Computed values

At the HSE06 level, the (100) facet of Ba1 P1 Ru1 (P4/nmm) (6.0 Å thick film) shows a work function φ of 2.9 eV.
At the HSE06 level, the (101) facet of Bi2 Co1 Ti4 (I4/mcm) (8.7 Å thick film) shows a work function φ of 3.8 eV.
According to PBEsol, the (110) facet of Au4 Ni1 Y5 (P4/mmm) (7.5 Å thick film) has a work function φ of 3.3 eV.
According to PBEsol, the (11-20) facet of Pt1 Sb1 Se1 (P3m1) (7.8 Å thick film) has a work function φ of 4.7 eV.
At the r2SCAN+D3(BJ) level, the (10-10) surface of Y3PdZn3Ge2 (P-62m) (17.8 Å film) shows a work function φ of 3.0 eV.
According to HSE12s, the (110) facet of ordered Hf0.8Zr0.2C (I4/mmm) (4.6 Å thick film) has a work function φ of 3.1 eV.
At the mTASK level, a 2D sheet of Nb1 S8 Sn3 (P2/m) (thickness of 2 layers) shows a work function φ of 5.6 eV.
According to HSEsol, the (10-10) facet of Al3 Cu3 Ni2 (P-62m) (11.2 Å thick film) has a work function φ of 4.6 eV.
According to r2SCAN, a 2D sheet of F2 O2 W1 has a work function φ of 9.4 eV.
At the LDA level, the (100) facet of Al1 Ge1 Sc1 (P4/nmm) (15.4 Å thick film) shows a work function φ of 4.0 eV.
According to LDA, the (11-20) facet of Bi1 C2 Ga1 Sc4 (P-6m2) (6.7 Å thick film) has a work function φ of 3.2 eV.
According to HSE12s, the (10-10) facet of Ag2 Cr1 O2 (P-3m1) (10.1 Å thick film) (remark: doubtful: this k-mesh is coarse for a metal) has a work function φ of 5.1 eV.
According to PBEsol, the (101) facet of Ir4 Ti4 Zr5 (I4/m) (7.9 Å thick film) has a work function φ of 3.7 eV.
According to PBEsol, the (110) facet of Hf3 Ni1 Ru2 (P4/mmm) (4.5 Å thick film) has a work function φ of 4.0 eV.
At the PBEsol level, the (10-10) surface of Y3CuGa2Al3 (P-62m) (6.0 Å film) shows a work function φ of 3.4 eV.
According to HISS, the (110) facet of Li8 Pb3 (C2/m) (8.1 Å thick film) has a work function φ of 3.8 eV.
At the PBEsol level, the (10-10) facet of Ru3 V1 (P63/mmc) (9.3 Å thick film) shows a work function φ of 4.8 eV.
At the HISS level, the (11-20) facet of C3 N1 Ti3 V1 (R3m) (4.5 Å thick film) shows a work function φ of 4.1 eV.
According to r2SCAN+D3(BJ)-ATM, the (10-10) facet of Mg3 Pd2 Rh1 Y3 (P-62m) (19.0 Å thick film) has a work function φ of 3.1 eV.
At the vdW-DF-cx level, the (110) facet of Ni1 Ru2 Sc3 (P4/mmm) (9.0 Å thick film) shows a work function φ of 4.1 eV.
According to PBEsol, the (100) facet of Fe2 Np1 Si2 (I4/mmm) (3.9 Å thick film) has a work function φ of 4.4 eV.
According to HISS, the (010) facet of Cu1 Ga1 Zn3 (Cmcm) (5.7 Å thick film) has a work function φ of 4.0 eV.
At the PBEsol+SOC level, a slab cut parallel to the (100) plane of Ce1 Cu2 Si2 (~8 Å thick, outermost Ce replaced by La) shows a work function φ of 3.8 eV.
At the HSEsol level, the (101) surface of WGe2 (I4/mmm) (9.2 Å film) shows a work function φ of 4.9 eV.
At the PBEsol level, the (100) facet of Np1 Ru2 Si2 (I4/mmm) (6.2 Å thick film) shows a work function φ of 4.3 eV.
According to GAM, the (11-20) surface of CrTiSiN (R3m) (8.7 Å film) has a work function φ of 3.6 eV.
At the HSE12 level, the (110) surface of C54 TiGe2 (Fddd) (6.5 Å film) shows a work function φ of 4.7 eV.
According to r2SCAN, the (10-10) facet of Pt1 Sc6 Te2 (P-62m) (13.4 Å thick film) has a work function φ of 3.3 eV.
According to vdW-DF-C09, a slab cut parallel to the (110) plane of Mg1 Pd2 Sc3 (approximately 12 Å thick) has a work function φ of 3.2 eV.
At the PBEsol level, the (010) facet of Al2 Ca3 Ga4 (C2/m) (6.6 Å thick film) shows a work function φ of 3.7 eV.
At the HSE06 level, a slab cut parallel to the (110) plane of Al1 Ni1 Sc2 (~9 Å thick, outermost Al replaced by Ga) shows a work function φ of 3.6 eV.
At the v2-sregTM level, the (110) facet of Hf1 Ir2 Mn1 (Fm-3m) (6.7 Å thick film) shows a work function φ of 4.6 eV.